DFT results

HSE06 hybrid DFT predicts that Ag2AlGaS4 [I-4] has a calculated bandgap energy of 2.7 eV.

optB88-vdW predicts that GeSi5 [Imm2] (-2.25% uniaxial strain along [010]) has a calculated bandgap energy of 0.4 eV.